First-principles data

crystal	space group	case	method	work function φ [eV]	lab value
Ca3Ni4In4(110) slab	I-43m	outermost layer half a layer of Ca, subsurface In	r2SCAN	2.86	-
CaRu2Ge2(001) slab	I4/mmm	outermost layer half a layer of Ca, subsurface Ge	r2SCAN	2.51	-
Mg5Ga2(010) slab	Ibam	outermost layer Mg, subsurface Ga	r2SCAN	3.49	-
Be2SnSiAs4(101) slab	I-4	outermost layer As, subsurface Be and As	r2SCAN	5.13	-
Sc4Pd2CuGa	R-3m	(10-11) surface, ending in Pd over Sc and Ga	r2SCAN	3.60	-
Ca2Fe9O13(001) slab	C2/m	outermost layer half a layer of O, subsurface Fe	r2SCAN	4.53	-
cubic perovskite BaVO3(111) slab	-	outermost layer half a layer of V, subsurface BaO3	r2SCAN	2.47	-
V2Pd3	I4/mmm	(001) surface, ending in Pd over V	r2SCAN	4.33	-
FeAlSi2	Cmcm	(001) surface, ending in Si over FeAl	r2SCAN	4.14	-
TaCo2B	P21/c	(011) surface, ending in Co over B	r2SCAN	4.68	-
Y4MgZn3	Pmmm	(001) surface, ending in YMg over Zn	r2SCAN	4.00	-
LaMgPdGe2	I-4m2	(001) surface, ending in half a plane of Ge over La	r2SCAN	3.98	-
Nb3S5(21-2) slab	P1	outermost layer NbS5, subsurface 5 Nb	r2SCAN	4.16	-
Ca2YIrO6(001) slab	P2_1/c	outermost layer O, subsurface 2 Ca	r2SCAN	3.29	-
CeOs4B4	P42/n	(110) surface, ending in B over Os	r2SCAN	5.19	-
LaPtGa2Al(011) slab	Imm2	outermost layer Ga, subsurface Ga and Pt	r2SCAN	4.55	-
La5AuSe4(001) slab	Immm	outermost layer LaSe, subsurface LaSe, LaSe and LaAu	r2SCAN+rVV10	2.34	-
Y3ScAg4(100) slab	P4/mmm	outermost layer half a layer of Ag, subsurface Y3Sc	r2SCAN	3.72	-
LaRhAl6	P4/mmm	(100) surface, ending in 4 Al over LaRhAl2	r2SCAN	4.59	-
Hf2Zr2C3(100) slab	C2/m	outermost layer C, subsurface Zr	r2SCAN	5.52	-
NaLi2Ru6O12(10-10) slab	P-6	outermost layer O, subsurface O and Ru	r2SCAN	5.09	-
fcc In(110) slab	-	outermost layer In, subsurface In	r2SCAN	4.01	In (I4/mmm): work function 4.2 eV
Rh2WO6	P42/mnm	(110) surface, ending in 3 O over Rh4W2O6	r2SCAN	5.88	-
Gd3Sn7	Cmmm	(110) surface, ending in Sn over Gd, Sn, Sn, Gd, Sn and Sn	r2SCAN	3.99	-